monoclinic (P21/c) Hf0.5Zr0.5O2 with Al on 6.25% of the cation sites and Ta on 6.25% of the cation sites, stress-free, one quasi-random Hf14Zr14Al2Ta2O64 cell by LDA -> mean static permittivity (at fixed strain) 18.9, lowest principal static permittivity (at fixed strain) 15.6, middle principal static permittivity (at fixed strain) 19.7, highest principal static permittivity (at fixed strain) 21.3
SrTiO3 in the perovskite structure with 1 Zn and 2 La substituting for Ti and Sr, respectively, per 4 f.u., most stable configuration found, fully relaxed, P1 symmetry, pseudocubic a ≤ b ≤ c, clamped single-domain values at 0 K by LDA (remark: the same calculation in r2SCAN+rVV10 missed its lab check; the cell is polar, so this may be a frozen ferroelectric's response; omits the quantum motion that keeps real SrTiO3 non-polar) -> mean static permittivity 73.3, static permittivity along a 102, static permittivity along b 64.7, static permittivity along c 53.8
tetragonal (P42/nmc) HfO2 doped with 6.25 at.% Te (cation basis), stress-free, Hf30Te2O64 SQS supercell, one configuration by LDA (remark: the same calculation in r2SCAN+rVV10 missed its lab check; the tetragonal cell is distorted, and is tetragonal only on average) -> mean static permittivity (at fixed strain) 35.8, lowest principal static permittivity (at fixed strain) 22.6, middle principal static permittivity (at fixed strain) 36.2, highest principal static permittivity (at fixed strain) 48.6
t-HfO2:Yb (P42/nmc) with 6.25% Yb on the cation sublattice and 1.56% charge-compensating V_O on the O sublattice, stress-free, Hf30Yb2O63 SQS supercell, one configuration by LDA (remark: the same calculation in r2SCAN+rVV10 missed its lab check; functionals disagree widely) -> mean static permittivity (at fixed strain) 42.5, lowest principal static permittivity (at fixed strain) 21.0, middle principal static permittivity (at fixed strain) 51.0, highest principal static permittivity (at fixed strain) 55.5
perovskite SrTiO3 with 1 Sc for Ti and 1 Nb for Ti in 8 formula units, lowest arrangement found, stress-free, space group Cm, pseudocubic axes a ≤ b ≤ c, single domain at 0 K and fixed strain by LDA (remark: the same calculation in r2SCAN+rVV10 missed its lab check; a very soft mode makes the permittivity uncertain along one axis; functionals disagree over twofold along one direction; functionals give different space groups; the cell is polar, so this may be a frozen ferroelectric's response; omits the quantum motion that keeps real SrTiO3 non-polar) -> mean static permittivity 880, static permittivity along a 108, static permittivity along b 1270, static permittivity along c 1270
Ti-substituted Pca2₁ HfO2, 6.25% of cation sites, (111) film, biaxial strain ε = -1%, one quasi-random cation arrangement in a Hf30Ti2O64 cell by r²SCAN (remark: not checked against measurements) -> mean static permittivity (at fixed strain) 22.8, static permittivity normal to the film (at fixed strain) 23.7, mean optical permittivity 4.85, static permittivity along the long axis a (at fixed strain) 20.3, static permittivity along b (at fixed strain) 24.9, static permittivity along the polar axis c (at fixed strain) 23.2
perovskite SrTiO3 with 1 Ta for Ti and 1 N for O in 8 formula units, lowest arrangement found, stress-free, space group P1, pseudocubic axes a ≤ b ≤ c, single domain at 0 K and fixed strain by r2SCAN+rVV10 with PBEsol's Born charges and ε∞ (remark: this method missed its lab check; a very soft mode makes the permittivity uncertain along one axis; the cell is polar, so this may be a frozen ferroelectric's response; omits the quantum motion that keeps real SrTiO3 non-polar) -> mean static permittivity 237, static permittivity along a 329, static permittivity along b 272, static permittivity along c 109
vacancy-compensated Y-doped Pca2₁ ZrO2, Y on 6.25% of cation sites and vacancies on 1.56% of O sites, (001) film, biaxial strain ε = -3%, one quasi-random cation arrangement in a Zr30Y2O63 cell by r²SCAN (remark: not checked against measurements) -> mean static permittivity (at fixed strain) 24.0, static permittivity normal to the film (at fixed strain) 28.6, mean optical permittivity 4.97, static permittivity along the long axis a (at fixed strain) 19.8, static permittivity along b (at fixed strain) 23.7, static permittivity along the polar axis c (at fixed strain) 28.6
strontium-doped HfO2, monoclinic P21/c polymorph, 3.12% cation-site substitution, 1.56% of O sites vacant as compensation, in-plane cell vectors of the polar phase's (111) plane scaled by -1% biaxial strain, own orientation of lowest energy, one special quasi-random Hf31SrO63 cell by PBEsol (remark: not checked against measurements; the monoclinic phase is strongly distorted) -> mean static permittivity (at fixed strain) 22.8, static permittivity normal to the film (at fixed strain, with its long axis at about 55° to the film's normal, its twofold axis at about 55° to the film's normal and the normal within its acute angle) 21.2, mean optical permittivity 4.89, lowest principal static permittivity (at fixed strain) 16.1, middle principal static permittivity (at fixed strain) 22.0, highest principal static permittivity (at fixed strain) 30.4
V-doped polar orthorhombic (Pca2_1) ZrO2 with V on 12.5% of the cation sites and compensating vacancies on 3.12% of the cation sites, stress-free, Zr27V4O64 SQS supercell, one configuration by LDA -> mean static permittivity (at fixed strain) 30.1, static permittivity along the long axis a (at fixed strain) 23.3, static permittivity along b (at fixed strain) 30.2, static permittivity along the polar axis c (at fixed strain) 36.7
anatase TiO2 supercell of 16 formula units with 4 Ti replaced by Al and 2 O vacancies, minimum-energy configuration among those examined, no residual stress, sp. gr. P-1, anatase parent-cell axes (a ≤ b), monodomain at constant strain and 0 K by PBEsol (remark: the same calculation in r2SCAN+rVV10 missed its lab check; a lower form of the anatase cell exists) -> mean static permittivity 20.5, static permittivity along a 18.9, static permittivity along b 24.8, static permittivity along c 17.9
silicon-doped tetragonal ZrO2 (P42/nmc) at 6.25% cation substitution, dopants stacked in consecutive adjacent cation planes normal to the polar structure's b axis, fully relaxed Zr30Si2O64 supercell by r²SCAN (remark: the same calculation in r2SCAN+rVV10 missed its lab check) -> mean static permittivity (at fixed strain) 40.1, lowest principal static permittivity (at fixed strain) 21.8, middle principal static permittivity (at fixed strain) 44.1, highest principal static permittivity (at fixed strain) 54.3
vacancy-compensated Ca-doped Pca2₁ Hf0.5Zr0.5O2, Ca on 6.25% of cation sites and vacancies on 3.12% of O sites, stress-free, Hf15Zr15Ca2O62 SQS supercell, one configuration by HSE06 -> mean static permittivity (at fixed strain) 22.6, static permittivity along the long axis a (at fixed strain) 19.8, static permittivity along b (at fixed strain) 23.1, static permittivity along the polar axis c (at fixed strain) 24.9
yttrium-doped HfO2, monoclinic P21/c polymorph, 6.25% cation-site substitution, 1.56% of O sites vacant as compensation, in-plane cell vectors of the polar phase's (001) plane scaled by -2% biaxial strain, own orientation of lowest energy, one special quasi-random Hf30Y2O63 cell by r2SCAN+rVV10 (remark: not checked against measurements) -> mean static permittivity (at fixed strain) 16.4, static permittivity normal to the film (at fixed strain, with its long axis along the film's normal and its twofold axis in the film's plane) 14.4, mean optical permittivity 4.56, lowest principal static permittivity (at fixed strain) 14.0, middle principal static permittivity (at fixed strain) 17.2, highest principal static permittivity (at fixed strain) 18.0
monoclinic (P21/c) ZrO2 with Y on 12.5% of the cation sites and compensating vacancies on 3.12% of the O sites, with the dopants clustered on neighbouring sites, stress-free, Zr28Y4O62 cell by r2SCAN+rVV10 -> mean static permittivity (at fixed strain) 18.9, mean optical permittivity 4.69, lowest principal static permittivity (at fixed strain) 16.3, middle principal static permittivity (at fixed strain) 19.3, highest principal static permittivity (at fixed strain) 21.1
erbium-doped HfO2, monoclinic P21/c polymorph, 6.25% cation-site substitution, 1.56% of O sites vacant as compensation, in-plane cell vectors of the polar phase's (001) plane scaled by -2% biaxial strain, own orientation of lowest energy, one special quasi-random Hf30Er2O63 cell by LDA (remark: not checked against measurements) -> mean static permittivity (at fixed strain) 16.4, static permittivity normal to the film (at fixed strain, with its long axis along the film's normal and its twofold axis in the film's plane) 14.3, mean optical permittivity 4.95, lowest principal static permittivity (at fixed strain) 14.0, middle principal static permittivity (at fixed strain) 17.1, highest principal static permittivity (at fixed strain) 18.0
O-deficient monoclinic ZrO2 (P21/c) with 3.12% of O sites vacant and uncompensated, clamping: polar-phase (001) plane at -2% biaxial strain, orientation: lowest in energy for this phase, cell: Zr32O62 by LDA (remark: not checked against measurements; the gap is narrow, which makes responses unsure) -> mean static permittivity (at fixed strain) 19.4, static permittivity normal to the film (at fixed strain, with its long axis along the film's normal and its twofold axis in the film's plane) 16.2, mean optical permittivity 6.21, lowest principal static permittivity (at fixed strain) 16.1, middle principal static permittivity (at fixed strain) 20.4, highest principal static permittivity (at fixed strain) 21.7
tetragonal (P42/nmc) HfO2 with N on 1.56% of the anion sites and F on 1.56% of the anion sites, fully relaxed Hf32O62NF supercell by PBEsol (remark: the same calculation in r2SCAN+rVV10 missed its lab check; the tetragonal cell is distorted, and is tetragonal only on average; linear only in small fields; functionals disagree widely; the atoms moved further after the cell was relaxed, which leaves some stress) -> mean static permittivity (at fixed strain) 31.2, lowest principal static permittivity (at fixed strain) 19.3, middle principal static permittivity (at fixed strain) 35.2, highest principal static permittivity (at fixed strain) 39.1
Sn-substituted Pca2₁ HfO2, 6.25% of cation sites, (001) film, biaxial strain ε = +2%, one quasi-random cation arrangement in a Hf30Sn2O64 cell by r2SCAN+rVV10 (remark: not checked against measurements) -> mean static permittivity (at fixed strain) 23.2, static permittivity normal to the film (at fixed strain) 24.2, mean optical permittivity 4.70, static permittivity along the long axis a (at fixed strain) 19.2, static permittivity along b (at fixed strain) 26.3, static permittivity along the polar axis c (at fixed strain) 24.2
polar orthorhombic (Pca21) ZrO2 with Sn on 6.25% of the cation sites and uncompensated vacancies on 3.12% of the O sites, stress-free, one quasi-random Zr30Sn2O62 cell by LDA (remark: not checked against measurements) -> mean static permittivity (at fixed strain) 25.7, mean optical permittivity 5.71, static permittivity along the long axis a (at fixed strain) 22.3, static permittivity along b (at fixed strain) 27.3, static permittivity along the polar axis c (at fixed strain) 27.5
rutile TiO2 supercell (8 formula units) with 1 Hf substituting for Ti, single-domain (110) film, +2% epitaxial strain, C2/m phase, parent rutile axes a ≤ b, T = 0 K, fixed strain by r2SCAN+rVV10 with PBEsol's Born charges and ε∞ (remark: this method missed its lab check; functionals disagree on whether it's polar; for one orientation of the dopants; its symmetry isn't settled; undoped rutile TiO2 comes out much too soft) -> mean static permittivity 1680, static permittivity normal to the film 108, static permittivity along a 354, static permittivity along b 354, static permittivity along c 4330
indium and tantalum co-doped tetragonal-phase ZrO2 (P42/nmc), at 6.25% and 6.25% of cation sites, respectively, stress-free, Zr28In2Ta2O64 SQS supercell, one configuration by HSE06 (remark: the same calculation in r2SCAN+rVV10 missed its lab check) -> mean static permittivity (at fixed strain) 64.6, lowest principal static permittivity (at fixed strain) 18.2, middle principal static permittivity (at fixed strain) 85.6, highest principal static permittivity (at fixed strain) 90.1
vacancy-compensated Cr-doped Pca2₁ HfO2, Cr on 12.5% of cation sites and vacancies on 3.12% of O sites, stress-free, Hf28Cr4O62 SQS supercell, one configuration by r2SCAN+rVV10 -> mean static permittivity (at fixed strain) 20.7, static permittivity along the long axis a (at fixed strain) 19.0, static permittivity along b (at fixed strain) 21.0, static permittivity along the polar axis c (at fixed strain) 22.2
polar orthorhombic (Pca21) HfO2 with Y on 6.25% of the cation sites and F on 3.12% of the anion sites, stress-free, Hf30Y2O62F2 SQS supercell, one configuration by r²SCAN -> mean static permittivity (at fixed strain) 21.3, static permittivity along the long axis a (at fixed strain) 18.8, static permittivity along b (at fixed strain) 22.9, static permittivity along the polar axis c (at fixed strain) 22.1
rutile TiO2 with 1 Mg for Ti and 2 Ta for Ti in 8 formula units, lowest arrangement found, stress-free, space group Imm2, the ideal rutile cell's axes a ≤ b, single domain at 0 K and fixed strain by PBEsol (remark: the same calculation in r2SCAN+rVV10 missed its lab check; a very soft mode makes the permittivity uncertain along one axis; functionals disagree on how polar it is; the cell is polar, so this may be a frozen ferroelectric's response; undoped rutile TiO2 comes out much too soft) -> mean static permittivity 149, static permittivity along a 111, static permittivity along b 111, static permittivity along c 225
vacancy-compensated Al-doped Pca2₁ HfO2, Al on 6.25% of cation sites and vacancies on 1.56% of O sites, (001) film, biaxial strain ε = -2%, one quasi-random cation arrangement in a Hf30Al2O63 cell by r2SCAN+rVV10 (remark: not checked against measurements) -> mean static permittivity (at fixed strain) 21.4, static permittivity normal to the film (at fixed strain) 25.0, mean optical permittivity 4.66, static permittivity along the long axis a (at fixed strain) 18.3, static permittivity along b (at fixed strain) 21.1, static permittivity along the polar axis c (at fixed strain) 25.0
rutile-structured TiO2 with 1 magnesium substituted for titanium and 1 missing oxygen atom per 8 formula units, most stable configuration considered, (001) epilayer with +2% biaxial strain, P1 symmetry, undistorted rutile axes ordered so that a ≤ b, one domain, fixed cell, 0 K by PBEsol (remark: the same calculation in r2SCAN+rVV10 missed its lab check; functionals disagree on whether it's polar; the cell is polar, so this may be a frozen ferroelectric's response; undoped rutile TiO2 comes out much too soft) -> mean static permittivity 116, static permittivity normal to the film 164, static permittivity along a 86.8, static permittivity along b 98.7, static permittivity along c 164
TiO2 in the anatase structure, (001) film clamped to the lattice of LaNiO3, space group I41/amd, the ideal anatase cell's axes a ≤ b, single domain at 0 K and fixed strain by PBEsol (remark: the same calculation in r2SCAN+rVV10 missed its lab check) -> mean static permittivity 60.7, static permittivity normal to the film 29.3, static permittivity along a 76.3, static permittivity along b 76.3, static permittivity along c 29.3
monoclinic (P21/c) HfO2 with Y on 3.12% and Gd on 3.12% of cation sites and compensating vacancies on 1.56% of O sites, stress-free, Hf30YGdO63 SQS supercell, one configuration by PBEsol -> mean static permittivity (at fixed strain) 18.2, lowest principal static permittivity (at fixed strain) 15.1, middle principal static permittivity (at fixed strain) 18.9, highest principal static permittivity (at fixed strain) 20.5
m-phase ZrO2 (P21/c) with a titanium content of 6.25% of all cations, in-plane cell vectors of the polar phase's (001) plane scaled by +2% biaxial strain, own orientation of lowest energy, one special quasi-random Zr30Ti2O64 cell by r2SCAN+rVV10 (remark: not checked against measurements) -> mean static permittivity (at fixed strain) 21.0, static permittivity normal to the film (at fixed strain, with its long axis in the film's plane and its twofold axis in the film's plane) 24.5, mean optical permittivity 4.96, lowest principal static permittivity (at fixed strain) 17.0, middle principal static permittivity (at fixed strain) 21.4, highest principal static permittivity (at fixed strain) 24.6
polar orthorhombic (Pca21) ZrO2 with La on 6.25% of the cation sites, compensating vacancies on 1.56% of the O sites and uncompensated vacancies on 3.12% of the O sites, stress-free, one quasi-random Zr30La2O61 cell by r²SCAN (remark: not checked against measurements; the gap is narrow, which makes responses unsure) -> mean static permittivity (at fixed strain) 27.4, mean optical permittivity 5.79, static permittivity along the long axis a (at fixed strain) 22.8, static permittivity along b (at fixed strain) 28.4, static permittivity along the polar axis c (at fixed strain) 31.1
polar orthorhombic (Pca21) Hf0.5Zr0.5O2 with La on 3.12% of the cation sites, Gd on 3.12% of the cation sites and compensating vacancies on 1.56% of the O sites, stress-free, one quasi-random Hf15Zr15LaGdO63 cell by r²SCAN -> mean static permittivity (at fixed strain) 24.2, static permittivity along the long axis a (at fixed strain) 21.2, static permittivity along b (at fixed strain) 25.5, static permittivity along the polar axis c (at fixed strain) 25.9